Computed values

1. α-cristobalite SiO2(101) with 4.9 single silanols per nm², etch step (*CH2)SiF(CH3)2 + H2O(g) → *CH3 + SiF(CH3)2(OH)(g) (H2O breaking the last Si-C back bond), 1.63 nm² cell: HSE06-D3(BJ)//r²SCAN+rVV10 with a ωB97M-V cluster correction (remark: not checked against measurements) initial-state adsorption energy Ead (negative for binding) -0.63 eV, reaction energy from separated reactants to separated products -0.54 eV, ΔE (separated reactants → adsorbed products) -1.20 eV, energy required to desorb the volatile reaction product 0.67 eV
2. TiN(111), with a full layer of O in the places of the next N, and H on one O in three, band of the antisymmetric Ti-O stretch of OH bonded to three Ti (8 modes per cell), 0.9 nm² cell: PBEsol (remark: such values missed their lab check in r2SCAN+rVV10; an idealized termination) harmonic freq. (intensity-weighted avg.) 343 cm⁻¹
3. CHCHCCHO* + O* → CHCHCCO* + OH* on Rh(100): harmonic transition-state theory on optB88-vdW//rev-vdW-DF2 (remark: the same calculation in rev-vdW-DF2 missed its lab check on barriers) log10 of the forward rate constant in site⁻¹ s⁻¹ at 200 °C and unit coverages -2.5, log10 of the forward rate constant in site⁻¹ s⁻¹ at 300 °C and unit coverages 0.2, log10 of the forward rate constant in site⁻¹ s⁻¹ at 400 °C and unit coverages 2.1, base-10 logarithm of the per-site reverse rate constant in s⁻¹ at 300 °C and unit coverages 0.6
4. cubic NbC (columbium carbide) (Fm-3m), antimony interstitial migration: RPBE on r²SCAN geometries (remark: not checked against measurements; the ideal crystal is unstable in this method; a lower path may be missing) migration barrier in all three dimensions 4.16 eV, formation energy of the highest transition state for Sb migration, referenced to bulk Sb 15.19 eV, Em for the direct interstitial mechanism, solute never residing on a host site 1.36 eV
5. BP:S (F-43m, [S] = 1.3×10²¹ cm⁻³, 3.12% of the P sublattice), periodic neutral impurities, r2SCAN lattice of the undoped host, spin-orbit coupling neglected: r²SCAN (remark: not checked against measurements) Fermi energy measured from the bottom of the conduction band in the dopant-free host with as many added electrons and a uniform neutralizing background 0.305 eV
6. rhombohedral LaAlO3 (R-3c), Mg on Al's site next to a vacancy of O, in its lowest form at each charge: HSE06 (remark: rough, as the host's stress is far from linear; not checked against measurements) pressure coefficient of ε(+1/0) − EV -1 meV/GPa, pressure coefficient of EC − ε(+1/0) -8 meV/GPa
7. bare Cu(111), Al atom (bonded to C and 2 Cl, and to 3 Cu of the surface) of intact adsorbed AlMeCl2, coverage 1.14 per nm²: RPBE ΔSCF on r²SCAN+rVV10 geometries (remark: not checked against measurements) core-level Al 2p3/2 binding-energy shift (relative to Al bonded to C and 2 Cl in gaseous AlMeCl2, after adding the adsorbate-free surface's work function) -3.43 eV
8. the second transition state in the aqueous oxidation of the Si-Ge bond of SiH(GeH3)2-GeH3 (a cluster model of SiGe) by ClO⁻, 3 further explicit waters, etchant at 1 mol/L, multistep oxidation; at this point: Ge-O forms, Si-Ge breaks and O-Cl breaks: B3LYP-D4/C-PCM d(Si–Ge) for the bond to the leaving group 2.474 angstrom, imaginary frequency magnitude 300 cm⁻¹
9. clean (100) surface of silicon with p(2×2) ordering of buckled dimers, N atom (in C9H17HfN2; bonded to 2 C and Hf, and to Si of the surface) of the adsorbed product of the step HfCp(NMe2)3 → Hf(C5H5)(NMe2)2* + NMe2*, areal coverage of 0.85 per square nanometer: PBEsol ΔSCF on r²SCAN+rVV10 geometries (remark: not checked against measurements; the product may have lower forms) N 1s core-level shift (CLS) vs. N bonded to 2 C and Hf in gas-phase CpHf(NMe2)3, averaged over 3 such atoms 1.43 eV
10. clean Pt(111), ordered monolayer of the phosphonic acid C12H24F3O3P (R-PO(OH)2 → RPO3H* + ½ H2, R = 12,12,12-trifluorododecyl): r²SCAN+rVV10 on rev-vdW-DF2 geometries (remark: not checked against measurements; a small difference, which magnifies errors; at one density or more, includes a rearrangement of the surface) reaction energy per additional molecule as coverage goes from 4.28 to 5.00 nm⁻² (negative if favourable) -2.2 eV
11. reaction Hf(HN(CH3)2)(N(CH3)2)(NH2)* → Hf(N(CH3)2)(NH2)* + HN(CH3)2* on Hf/N-terminated HfN(100): RPBE//rev-vdW-DF2 (remark: this method puts whole depositions too far uphill) energy change of the surface reaction, each species adsorbed on its own 0.10 eV
12. amorphous In-Zn-O with In:Zn = 1:2, Zn atom (bonded to 4 O and 1 H; to 4 O without the defect; 1.96 Å from the defect) at interstitial H (charge -1; as H on metal; nearest metals Zn at 1.7 Å, Zn at 2.0 Å, In at 2.0 Å, In at 2.8 Å and Zn at 3.3 Å): HSE06 on r²SCAN geometries (remark: such values missed their lab check; a learned potential made the glass; it may ionize in a larger cell; usually not the lowest form at this charge) QCC C_Q for Zn-67 -19.2 MHz
13. elementary step Si2H6* → SiH3SiH2* + H* on CoSi2(111) (Si termination) with N,N'-diisopropylacetamidinate pre-adsorbed at 1.3 per nm², 1.49 nm² cell, iPr-amd: N,N'-diisopropylacetamidinate: harmonic transition-state theory on rev-vdW-DF2 (remark: this method missed its lab check on clean surfaces' barriers) log10 of the forward rate coefficient in s⁻¹ at 200 °C 5.5, log10 of the forward rate coefficient in s⁻¹ at 300 °C 6.5, log10 of the forward rate coefficient in s⁻¹ at 400 °C 7.2, base-10 logarithm of the per-site reverse rate constant in s⁻¹ at 300 °C and unit coverages 0.1, log10 of the reactive uptake coefficient at 300 °C, excluding site blocking by the layer -6.0
14. amorphous In-Ga-Zn oxide (In:Ga:Zn = 2:1:2), Zn atom (bonded to 4 O; 2.56 Å from the defect) at interstitial H (charge +1; as a hydroxyl; nearest metals Zn at 2.5 Å, Zn at 2.6 Å, In at 2.8 Å, In at 2.8 Å and In at 3.2 Å): HSE06 on r²SCAN geometries (remark: such values missed their lab check; a learned potential made the glass; includes a lasting rearrangement of the glass) QCC C_Q for Zn-67 27.8 MHz
15. AlN (aluminium nitride), complex formed by a silicon-for-aluminum substitution and a missing aluminum atom, total spin moment of 2 μB in the +2 charge state and 3 μB in the +1 charge state, with a metastable structure in the +2 charge state: HISS (remark: may be a broken-symmetry spin state; the spin is unsure; the pair isn't bound at some charges; this method missed its lab check) (2+/1+) thermodynamic transition level above the valence band edge 0.73 eV, (2+/1+) thermodynamic transition level below the conduction band edge 5.88 eV
16. a-InGaZnO4, reaction In-O + HBr → In-Br + H-O of one molecule with one In-O bond, one 2.08 Å bond taken as typical, In (attacked, 6 O neighbours) and O (leaving, 2 Ga and 2 In neighbours at 104°, 122° and 131° to the bond), once reacted: r²SCAN+rVV10 (remark: a learned potential made the glass; other bonds change too; the molecule falls apart with no barrier; the attacked bond doesn't fully break) In–O distance for the scissile bond (attacked to departing atom) 2.11 angstrom, d(In–Br) between the attacked atom and the Br from the molecule 2.72 angstrom, Br(molecule)–H(transferred) distance 2.69 angstrom, distance d(O–H) between the leaving and transferred atoms 1.00 angstrom
17. Ge (germanium), complex formed by a substitutional sulfur dopant and interstitial fluorine, at the measured lattice, charge +1, atom: Ge with 1 F at 1.90 Å and 3 Ge at 2.46 Å, 1.9 Å from the defect: r²SCAN ΔSCF (remark: such values missed their lab check; one k-point can split like atoms by about 0.3 eV) Ge 2p core-level binding energy shift from the defect-free crystal 0.69 eV, initial-state term of ΔEB(Ge 2p) (defective minus perfect crystal) 0.43 eV, final-state contribution to the Ge 2p core-level shift relative to the perfect crystal 0.26 eV
18. diffusion of the Si self-interstitial along the coincidence interface of tetragonal MoSi2(110) with Si-terminated 3C-SiC(111), matched at 4:9 surface cells, rotated by 0.1°, SiC strained by -2% and -2.3%: r²SCAN (remark: this method missed its lab check; an idealized interface) migration barrier in the easiest direction minus the bulk's, plus the segregation energy -2.20 eV
19. amorphous Ga2O3, O atom (bonded to 3 Ga; 3.42 Å from the defect) at an O vacancy with one H 2.5 Å away (charge -1; as H on metal; the missing O was bonded to 3 Ga; the metals nearest to the vacant site are Ga at 1.1 Å, Ga at 1.6 Å, Ga at 2.5 Å, Ga at 3.1 Å and Ga at 3.4 Å): r²SCAN (remark: not checked against measurements; a learned potential made the glass; metals trap two of the electrons; without the cell's charged background, about 0.2 eV higher per unit of positive charge; with the core hole its sign may differ) initial-state O 1s core-level shift (CLS) from the mean O binding energy in the defect-free film 0.37 eV, initial-state ΔBE(O 1s) vs. the same atom without the defect 0.08 eV
20. borosilicate glass with four B to 15 Si (modelled as Si30B8O72), reaction Si-O + NH3 → Si-NH2 + H-O of one molecule with one Si-O bond, at one 1.61 Å bond picked as typical, with the attacked Si bonded to 4 O, and the leaving O to 2 Si at an angle of 144° to the bond: transition-state theory on r²SCAN+rVV10 (remark: not checked against measurements; the glass is a bond-switching model; no tunnelling or back reaction) log10(A/s⁻¹) at 25 °C (ZPE term included in A) 11.0, decadic logarithm of the rate coefficient in s⁻¹ for a molecule in the site neighbouring the bond at 400 °C -4.2, log10(r/s⁻¹) for the per-bond rate r at 400 °C and an equilibrium gas pressure of 1 bar -6.5, log10(A/s⁻¹) at 400 °C (ZPE term included in A) 10.1, decadic logarithm of the rate coefficient in s⁻¹ for a molecule in the site neighbouring the bond at 900 °C 1.6, log10(r/s⁻¹) for the per-bond rate r at 900 °C and an equilibrium gas pressure of 1 bar -1.4
21. GaN (gallium mononitride), complex formed by a beryllium-for-gallium substitution and a magnesium-for-gallium substitution, total magnetic moment 1 μB for q = +1 and 0 μB for q = 0: HSE06 (remark: one charge is never the lowest (negative U); the spin is unsure; such energies were too low in their lab check) vertical emission energy for radiative capture of an electron by the defect in charge state +1 1.61 eV, vertical photoionization energy for hole emission from charge state +1 1.60 eV
22. the reaction SiBr3CH3* → SiBr3* + CH3* on Si-terminated ZrSi2(021) (axes c < a < b): RPBE//rev-vdW-DF2 (remark: only an estimate, as no saddle converged; further bonds break past the saddle) ETS − E(gas-phase reactant) 2.09 eV
23. Mg and Zr co-doped wurtzite Al0.75Sc0.25N (2.08% and 2.08% of cation sites, respectively), zero stress, single Al34Sc12ZrMgN48 SQS, homogeneous polarization switching via the nonpolar h-BN-like phase: r²SCAN+rVV10 (remark: not checked against measurements) transition-state energy for polarization switching, relative to the initial polar state 108.6 meV per formula unit, E_reversed − E_initial (dopants fixed in place) 7.0 meV per formula unit, c-axis spontaneous polarization, half the polarization change on switching 114.7 μC cm⁻²
24. La at the coincidence interface of Cu(111) with Ru(0001), one solute atom per 0.72 nm², matched at 13:12 surface cells, rotated by 16.1°, Ru strained by -2.7% and -2.7%: PBEsol (remark: the same calculation in r2SCAN missed its lab check; an idealized interface, with no sites tried inside the Ru; the conductor would break within itself first) solute-induced change in the work of separation per solute atom in the Rice-Wang model, solute on the Ru side after fracture (negative = embrittling) -2.91 eV